{"compound": "fluorinated (-111) surface of monoclinic HfO2 with 18.3 F atoms per nm²", "system": "surface Hf atom (bonded to 3 O and 4 F, and to O of the adsorbate; 2.2 Å below the adsorbate-free surface's top heavy atom) beside intact adsorbed Mo(CO)6, coverage 0.76 × 10¹⁴ cm⁻²", "method": "PBEsol ΔSCF on r²SCAN+rVV10 geometries", "remark": "its lab check passed, but had no case like this; the surface is metastable, as it has a lower form; its calibration, in a metal, may not carry over; a bond of the surface opens; less sure, as electrons probably drifted into a level that the hole pulls down; less sure for a transition metal in a compound", "core-level Hf 4f7/2 binding energy (from the vacuum level of the adsorbate-free surface, calibrated to one measured line) [eV]": 24.22}
{"compound": "α-cristobalite SiO2(101) with 4.9 single silanols per nm²", "system": "Hf atom (in HfI3; bonded to 3 I, and to 2 O of the surface) of the adsorbed product of the step O-H* + HfI4 → O-HfI3* + HI, coverage 0.61 per nm²", "method": "HSE06 ΔSCF on r²SCAN+rVV10 geometries", "remark": "its lab check passed, but had no case like this; its calibration, in a metal, may not carry over; the product may have lower forms; less sure for a transition metal in a compound", "core-level Hf 4f7/2 binding energy (from the vacuum level of the adsorbate-free surface, calibrated to one measured line) [eV]": 22.90}